{"compound": "H_i near a-SiO2 on β-Ga2O3(-201)", "system": "5.2 Å into the β-Ga2O3 from interface 1, bonded to 1 O at charge +1, bonded to 1 Ga at charge -1", "method": "r2SCAN meta-GGA", "remark": "one site in one model; one charge is only metastable; its depth differs with its charge; the same calculation in HSE06 missed its lab check", "defect transition energy (+1/-1) measured upward from the top of the β-Ga2O3 valence band [eV]": 3.12}
{"compound": "clean GaSb(110)", "system": "reaction Bi(CH3)3(g) → Bi(CH3)2* + CH3* (dissociative adsorption; Bi(CH3)2 goes to the Sb atom and CH3 to the Ga atom) at two bonded surface atoms (bare Ga and bare Sb), 1.58 nm² cell", "method": "r2SCAN+rVV10", "length of the newly formed Bi-Sb bond in the product [angstrom]": 2.93, "length of the newly formed C-Ga bond in the product [angstrom]": 1.97}
{"compound": "the reaction Al(CH3CH(CH2)CH3)(Me-amd)* → Al(Me-amd)* + CH3CH(CH2)CH3* on Al-terminated Ni2Al3(10-11)", "system": "Me-amd: N,N'-dimethylacetamidinate", "method": "harmonic transition-state theory on RPBE//rev-vdW-DF2", "log10 of the forward rate coefficient in s⁻¹ at 200 °C": -4.1, "log10 of the forward rate coefficient in s⁻¹ at 300 °C": -1.1, "log10 of the forward rate coefficient in s⁻¹ at 400 °C": 1.1, "log₁₀(k_−1/s⁻¹), reverse step, per site with θ = 1 for each reacting adsorbate, T = 300 °C": 2.2}
{"compound": "fluorinated α-Al2O3(0001) with 5.1 terminal F and 5.1 μ-F per nm²", "system": "etch step *AlF2 + *O + HF(g) + H2O(g) → *AlF2-F + *O-H + H2O(g) (HF splitting its H-F bond over AlF2 and O, with H2O as the proton's relay), 1.37 nm² slab model", "method": "RPBE//r2SCAN+rVV10", "remark": "not checked against measurements; a better way to the gas may need less; other bonds change too; the product isn't quite the equation's", "E_des of the gaseous product [eV]": 0.55}
{"compound": "interstitial oxygen in amorphous indium gallium zinc oxide (In:Ga:Zn = 1:3:6)", "system": "site where the 0 charge state forms a peroxide anion, one O coordinated to three Zn at 1.92, 1.95 and 2.24 Å, the other to two Zn at 1.98 and 2.10 Å", "method": "r2SCAN meta-GGA", "remark": "a learned potential made the glass; not checked against measurements, and a related check on crystals missed; one site in one model; includes a lasting rearrangement of the glass", "charge-state transition level (-2/0) referenced to the VBM [eV]": 0.42}
{"compound": "cuprous oxide", "space_group": "No. 224", "system": "chlorine-hydrogen pair (Cl_O–H_i), charge 0, C1 symmetry, local vibrational mode: the highest of 3, mainly a stretch of Cu-H", "method": "r2SCAN meta-GGA", "remark": "the structure may be metastable in r2SCAN; may depend on the cell's size and k-points", "kinetic energy distribution (KED) fraction for the H atom in the defect": 0.99, "angle of the mode eigenvector to a ⟨111⟩ axis at the defect's hydrogen atom [deg]": 23}
{"compound": "clean (110) surface of molybdenum", "system": "band of the symmetric C-H stretch of CH3 bonded to Pt (one mode per cell) at the reacting site after the step Pt(MeCp)Me3 → Pt(MeCp)Me2* + Me*, A_cell = 1.1 nm²", "method": "GGA-PBEsol", "remark": "not checked against measurements; other bonds also changed, which the equation doesn't show; the product may have lower forms", "surface-normal component of the infrared intensity per cell [km/mol]": 18}
{"compound": "gas-phase abstraction SiH(N(CH3)2)3 + CH3 → Si(N(CH3)2)3 + CH4", "method": "transition-state theory with Eckart tunneling on r2SCAN-D4//ωB97X-D3(BJ)", "log10 rate constant (cm3 molecule-1 s-1, 100 °C, high-P limit)": -15.5, "log10 rate constant (cm3 molecule-1 s-1, 200 °C, high-P limit)": -14.9, "log10 rate constant (cm3 molecule-1 s-1, 300 °C, high-P limit)": -14.5, "log10 rate constant (cm3 molecule-1 s-1, 400 °C, high-P limit)": -14.1}
{"compound": "splitting of surface-bound SiHCl3 into adsorbed SiCl3 and one hydrogen adatom on the silicon-terminated (110) face of Mo3Si precovered with 14.8 fluorine atoms per square nanometer", "system": "lateral cell area: 1.35 nm²", "method": "harmonic transition-state theory on optB88-vdW//rev-vdW-DF2", "remark": "the same calculation in rev-vdW-DF2 missed its lab check on clean surfaces' barriers; the surface itself rearranges; the layer rearranges into a lower form than its reference; the layer has a lower arrangement that the search missed; counts from the reactant's rearranged layer; the top may be too high, as its layer is in a higher form than the reactant's; may include a further rebuilding of the surface; the barrier may be too low, as DFT didn't follow the whole path", "log10 of the forward rate coefficient in s⁻¹ at 200 °C": -4.7, "log10 of the forward rate coefficient in s⁻¹ at 300 °C": -1.8, "log10 of the forward rate coefficient in s⁻¹ at 400 °C": 0.2}
{"compound": "wurtzite gallium nitride", "space_group": "No. 186", "system": "interstitial tantalum (Ta_i), charge +3, atom: Ta with 5 N at 1.97 to 2.72 Å and 1 Ga at 2.42 Å, part of the defect", "method": "r2SCAN ΔSCF", "remark": "such values missed their lab check, which had only other elements; metastable, as the same atoms form a lower defect; the frozen core may make Ta's shifts 10 to 20% too large", "Ta 4f XPS chemical shift vs. Ta on the Ga site (q = +2) [eV]": -0.40, "initial-state component of the Ta 4f XPS chemical shift, referenced to tantalum substituting for gallium in the +2 charge state [eV]": -0.06, "core-hole screening contribution to the Ta 4f binding-energy shift with respect to substitutional Ta_Ga with charge +2 [eV]": -0.34}
{"compound": "a-SiO2 (4.1 Si-CH3/nm²)", "system": "surface Si atom (bonded to 4 O, and to F of the adsorbate; 3.3 Å below the adsorbate-free surface's top heavy atom) beside adsorbed atomic F, at a coverage of 0.69/nm²", "method": "r2SCAN ΔSCF on r2SCAN+rVV10 geometries", "remark": "its lab check passed, but had no case like this; one small patch, and a learned potential made the glass; at best metastable, as a reacted form is lower", "Si 2p3/2 core ionization energy (relative to the vacuum level of the surface with no adsorbate, calibrated using one experimental peak) [eV]": 108.26, "Si 2p3/2 relative binding energy (substrate line set to zero) [eV]": 0.17, "Si 2p3/2 BE shift from the substrate line (initial-state part only) [eV]": 0.25, "Si 2p3/2 final-state shift vs. the substrate line [eV]": -0.08}
{"compound": "amorphous InZnO_x (In/Zn = 1/3)", "system": "O atom (bonded to 4 Zn; 2.95 Å from the defect) at an O vacancy holding one H (charge -1; as H on metal; the missing O was bonded to 2 In and 2 Zn; nearest metals Zn at 1.9 Å, In at 1.9 Å, Zn at 2.1 Å, In at 2.4 Å and Zn at 2.7 Å)", "method": "r2SCAN meta-GGA", "remark": "not checked against measurements; a learned potential made the glass; it may ionize in a larger cell; metals trap two of the electrons, and in HSE06 such forms are almost never as stable as charge +1; without the cell's charged background, about 0.2 eV higher per unit of positive charge; with the core hole its sign may differ", "initial-state O 1s core-level shift (CLS) from the mean O binding energy in the defect-free film [eV]": -0.26, "O 1s BE shift (initial state only, same atom, defective minus pristine) [eV]": -0.10}
{"compound": "a-In–Ga–Zn–O with cation ratio In:Ga:Zn = 3:1:1", "system": "O atom (neighbours Ga at 1.83 Å (which has 4 O), Zn at 1.95 Å (4 O), In at 2.08 Å (5 O)), melt-quench model no. 8, without defects, 1 eV smearing, energy calibration from the experimental ZnO peak position", "method": "r2SCAN with half a core hole", "remark": "such values missed their lab check; a learned potential made the glass", "E_onset (O K-edge, σ = 0.25 Mb) [eV]": 532.06, "absorption-weighted mean photon energy ⟨E⟩ at the O K edge from 528 to 548 eV [eV]": 538.94, "O K-edge XANES peak energy (peak 1 of 2) [eV]": 535.5, "O K-edge NEXAFS peak energy (2nd peak out of 2) [eV]": 540.5}
{"compound": "gas-phase dissociation MnCp(CO)(N2)⁺ → Mn(CO)(N2)⁺ + Cp", "method": "ωB97M-V//ωB97X-D3(BJ)", "remark": "not checked against measurements; a ground state's spin is unsure", "energy of dissociation at 0 K [eV]": 3.49}
{"compound": "single W atom adsorbed on the Pt(111) surface at a biaxial tensile strain of 1.5%", "method": "GGA-PBEsol", "remark": "not checked against measurements", "hopping diffusion barrier E_hop along the lowest-barrier direction [eV]": 0.545, "exchange diffusion barrier with a surface atom [eV]": 0.830}
{"compound": "MgO", "space_group": "Fm-3m", "system": "Li on Mg's site next to N on O's site, in its lowest form at each charge", "method": "HSE06 hybrid DFT", "remark": "the supercell may bias an open shell's anisotropy; not checked against measurements", "(+3/0) charge transition level above the VBM at -1.5% hydrostatic volume change [eV]": 1.183, "(+3/0) charge transition level above the VBM at +1.5% hydrostatic volume change [eV]": 1.312, "thermodynamic transition level +3/0 above the valence band edge for -2% biaxial strain on (001), in the most stable defect orientation [eV]": 1.085, "thermodynamic transition level +3/0 above the valence band edge for +2% biaxial strain on (001), in the most stable defect orientation [eV]": 1.351, "defect level E(+3/0) − E_v in the most stable orientation, uniaxially stressed along [110] to -1% strain [eV]": 1.197, "defect level E(+3/0) − E_v in the most stable orientation, uniaxially stressed along [110] to +1% strain [eV]": 1.244}